First-principles data

Formula  Symmetry  System  Functional  Remark  Result
the reaction Ni(CH2CHCH2)* + H* → Ni* + CH3CHCH2* on Ni-terminated δ-Ni2Si(100) (axes b < a < c)  -  -  harmonic transition-state theory on optB88-vdW//rev-vdW-DF2  the same calculation in rev-vdW-DF2 missed its lab check on barriers; the saddle is only one stage's, and another may be higher; DFT didn't follow the whole path  log10 of the forward rate constant in s⁻¹ at 200 °C, per site at unit coverages 7.7; log10 of the forward rate constant in s⁻¹ at 300 °C, per site at unit coverages 8.6; log10 of the forward rate constant in s⁻¹ at 400 °C, per site at unit coverages 9.2; log10 of the reverse rate constant in s⁻¹ at 300 °C, per site at unit coverages 5.9
molybdenum (Mo)  Im-3m, cubic  under a constant hydrostatic pressure of 8 GPa, in tension along [100], other stresses relaxed, stress and strain counted from the hydrostatic state  r2SCAN meta-GGA  -  shortest interatomic distance d(Mo–Mo) at the highest stress for pairs that were neighbours before straining 2.76 Å; largest separation of initially neighboring molybdenum atoms at the highest stress reached 3.51 Å
OH-terminated amorphous Al2O3 (7.2 OH nm⁻²)  -  reaction O-H* + MoO2Br2 → O-MoO2Br* + HBr at a full inhibitor layer of aniline (bound by aniline + OH* → C6H6N* + H2O; 4.5 per nm²), less one molecule per cell,, 1.11 nm² cell  r2SCAN+rVV10  not checked against measurements; from a constrained structure, not a true saddle; one patch of a glass that a learned potential made; the products lie above the transition state; the slab has a lower form  apparent barrier (transition state vs. separated reactants) 0.42 eV; ETS(inhibited) − ETS(uninhibited), each at its best site 1.45 eV
vacancy-compensated Ba-doped Pca2₁ ZrO2, Ba on 6.25% of cation sites and vacancies on 3.12% of O sites  -  stress-free, one quasi-random Zr30Ba2O62 cell  r2SCAN+rVV10  not checked against measurements  VRH bulk modulus 178 GPa; shear modulus (Voigt–Reuss–Hill average) 93 GPa
gas-phase reaction HfF4 + N2H4 → Hf(NH2NH)F3 + HF  -  -  collision-limit rate theory on ωB97M-V//ωB97X-D3(BJ)  this method missed its lab check on rates; no saddle was found, and the real rate may be far lower; a second search found a slower path, over a saddle  upper bound on log10(reaction probability per collision) at 100 °C (high-pressure limit) -8.5; upper bound on log10(reaction probability per collision) at 200 °C (high-pressure limit) -6.8; upper bound on log10(reaction probability per collision) at 300 °C (high-pressure limit) -5.6; upper bound on log10(reaction probability per collision) at 400 °C (high-pressure limit) -4.8
hydrogenated amorphous silicon carbonitride (a-SiCN:H, 21 at.% H, Si46N32C26H28 cell)  -  reaction Si-C + H2O → Si-OH + H-C of one molecule with one Si-C bond, at one 1.92 Å bond picked as typical, with the attacked Si bonded to 1 H, 1 N and 2 C, and the leaving C to 4 Si at angles of 97°, 111° and 119° to the bond  PBE0-D3(BJ) on r2SCAN+rVV10 geometries  the same calculation in r2SCAN+rVV10 missed its lab check on reaction energies; the glass is a bond-switching model; this glass's gap and easiest reactions may be those of defects  ΔE_rxn (vs. free molecule + empty glass, negative = favourable) -0.59 eV
EtSH adsorbed on θ-TaN(0001), with a full layer of NH in the places of the next N  -  coverage 1.12 per nm², intact  rev-vdW-DF2  not checked against measurements; an idealized termination  adsorption energy, negative when adsorption is favourable -0.36 eV
OH-terminated amorphous HfO2 (6.7 OH nm⁻²)  -  butylamine adsorbed, 1.19 nm² cell  transition-state theory on HSE06-D3(BJ)//r2SCAN+rVV10  not checked against measurements; one patch of a glass that a learned potential made  Arrhenius desorption activation energy of the intact molecule at 250 °C 1.44 eV; log10 of the molecular desorption rate constant in s⁻¹ at 150 °C 1.0; log10 of the molecular desorption rate constant in s⁻¹ at 250 °C 4.3; log10 of the molecular desorption rate constant in s⁻¹ at 350 °C 6.5; log10 of the molecular desorption rate constant in s⁻¹ at 450 °C 8.1
amorphous InGaZnO4 with a surface OH concentration of 6.9 per nm²  -  reaction O-H* + O-AlEt2* → (O)2AlEt* + C2H6 (later ligand exchange; following O-H* + AlEt3 → O-AlEt2* + C2H6; the grafted Al is bonded to one O and one OH of the surface), 1.16 nm² cell  RPBE//r2SCAN+rVV10  r2SCAN+rVV10 missed its lab check on barriers; one patch of a glass that a learned potential made; other bonds change too; the products lie above the transition state; the saddle covers only part of the step  ΔE‡ (from the start of the path) 0.66 eV; Ea,overall incl. desorption (largest energy increase from any state to a later one) 1.21 eV
system of two uncharged Y atoms in free space  -  lowest electronic state found, relative to the separate atoms  scalar-relativistic CCSD(T)  not checked against measurements  energy relative to the separated atoms at R = 1 Å 207.5 eV; energy relative to the separated atoms at R = 1.1 Å 138.5 eV; energy relative to the separated atoms at R = 1.2 Å 92.75 eV; energy relative to the separated atoms at R = 1.3 Å 62.10 eV; energy relative to the separated atoms at R = 1.4 Å 41.86 eV; energy relative to the separated atoms at R = 1.5 Å 28.24 eV
gaseous WCl3Br⁻  -  anion of: bromotrichlorotungsten  ωB97M-V//ωB97X-D3(BJ)  -  ground-state spin multiplicity (2S + 1) 4
gas-phase dissociative electron attachment e⁻ + 4-MeOC6H4NH2 → C7H8NO⁻ (SMILES COc1ccc([NH])cc1) + H  -  parent molecule: 4-methoxyaniline  PBE0-D3(BJ)//ωB97X-D3(BJ)  not checked against measurements  thermochemical threshold at 0 K 2.36 eV
fluorine at the coincidence-lattice interface of iridium (111) with the nitrogen-terminated (111) face of TiN  -  one solute atom per 1.02 nm², matched at 16:13 surface cells, rotated by 13.9°, TiN strained by 0.8% and 0.8%  RPBE  not checked against measurements; an idealized interface, with no sites tried inside the TiN  solute binding energy at the most stable site relative to a substitutional site in bulk Ir, negative if bound -3.41 eV
vacuum-separated ZrO2 (010) slab containing 8 cation planes and constructed from the non-centrosymmetric orthorhombic structure (space group Pca2_1)  -  polar axis c, bare  HSE06 on r2SCAN+rVV10 geometries  not checked against measurements; the k-mesh can miss a band edge  VBM depth below the mean vacuum level of the two faces 8.10 eV; depth of the conduction band minimum below the vacuum level, averaged over both faces 2.92 eV; computed bandgap energy (counting any surface states) 5.17 eV
nickel (Ni)  Fm-3m, cubic  O trapped at a vacancy, ferromagnetic, vacancies in equilibrium, under 1 bar of O2, if no compound forms  r2SCAN on rescaled RPBE geometries  not checked against measurements; this functional tends to overestimate metals' moments  log10 of the equilibrium concentration of dissolved O in atoms per host atom at 100 °C -12.7; log10 of the equilibrium concentration of dissolved O in atoms per host atom at 400 °C -8.6; log10 of the equilibrium concentration of dissolved O in atoms per host atom at 800 °C -6.6
amorphous Si3N4 slab terminated by NH2 (4.3 nm⁻²) and NH (4.3 nm⁻²)  -  N atom (bonded to 2 C and Sn; one of 3 alike) of intact adsorbed Sn(NMe2)4, coverage 0.86 per nm²  r2SCAN ΔSCF on r2SCAN+rVV10 geometries  its lab check passed, but had no case like this; one small patch, and a learned potential made the glass; the surface is metastable, as it has a lower form; partly dissociated, with a bond stretched by over 18%; a bond of the surface opens  N 1s binding energy (referenced to the vacuum level of the adsorbate-free surface, calibrated to one measured line) 402.44 eV; binding energy offset of the nitrogen 1s photoemission peak from the substrate's own peak 1.42 eV; initial-state part of BE(N 1s) − BE(substrate N 1s) 1.35 eV; N 1s core-level shift from the substrate line (final-state part only) 0.07 eV
the gas-phase reaction ZnCl2(C2H4) → ZnCl2 + C2H4  -  -  r2SCAN-D4//PBE0-D3(BJ)  not checked against measurements; a ligand is only loosely held  reaction enthalpy for bond cleavage at 298 K 34.0 kJ/mol
one He atom on free-standing graphene with a single C vacancy  -  -  rev-vdW-DF2 on r2SCAN+rVV10 geometries  r2SCAN+rVV10 missed its lab check on the few such cases measured; partly strain, at r2SCAN+rVV10's lattice constant  potential energy at the permeation saddle point relative to infinite gas–sheet separation 3.36 eV
elementary step CH2NH* + * → CHNH* + H* on Ru(10-15)  -  -  optB88-vdW//rev-vdW-DF2  the same calculation in rev-vdW-DF2 missed its lab check  energy barrier for the surface reaction from the adsorbed initial state 0.50 eV; ETS − E(gas-phase reactant) -1.79 eV
gas-phase dissociation SnMe3(Me-amd) → SnMe2(Me-amd) + CH3  -  Me-amd: N,N'-dimethylacetamidinato  PBE0-D3(BJ)//ωB97X-D3(BJ)  not checked against measurements  bond dissociation energy (BDE) at 0 K 2.78 eV
gaseous GeHMeCl⁺  -  singlet, cation of: chlorohydrido(methyl)germanium  ωB97X-D3(BJ)  -  Ge–H distance (center to ligand) 1.520 Å; germanium–carbon distance 1.900 Å; germanium–chlorine distance 2.054 Å; carbon–germanium–chlorine angle 119 deg; carbon–germanium–hydrogen angle 127 deg; chlorine–germanium–hydrogen angle 114 deg
an O vacancy holding one H in amorphous In-Ga oxide (In:Ga = 1:1)  -  mean over sites, Fermi level at the conduction band minimum, against ½O2 and ½H2  DD-PBE0  a learned potential made the glass; not checked against measurements  E_f (q = +1) 3.67 eV
bare Cu(111)  -  reaction Hf(NMe2)4 → C8H23HfN4* + H* (by C-H scission; Hf(NMe2)4 = tetrakis(dimethylamido)hafnium) at a full inhibitor layer of pyridine (bound by pyridine → C5H4N* + ½ H2; 4.7 per nm²), less one molecule per cell,, 1.48 nm² cell, gas at 10 Pa  transition-state theory on optB88-vdW//r2SCAN+rVV10  not checked against measurements; a product has no bond to the surface, and might desorb; assumes that the H is carried off; from a constrained structure, not a true saddle; with estimated vibrations  log10 of net reaction events per site per second at 150 °C, disregarding competing reactions -10.0; log10 of net reaction events per site per second at 250 °C, disregarding competing reactions -9.2; log10 of net reaction events per site per second at 350 °C, disregarding competing reactions -8.6
reactant complex for gas-phase oxidative addition of NH3 to RhCl(CO)2 to give RhH(NH2)Cl(CO)2  -  singlet  ωB97X-D3(BJ)  -  N–H separation for the bond that undergoes scission in the reaction 1.02 Å; Mayer bond order (MBO) of the N–H bond cleaved during the reaction 0.95; Rh–N distance (bond formed in the reaction) 2.13 Å; rhodium-nitrogen bond order from Mayer analysis for the bond that the reaction forms 0.43; Rh–H distance (bond formed in the reaction) 2.54 Å; rhodium-hydrogen bond order from Mayer analysis for the bond that the reaction forms 0.00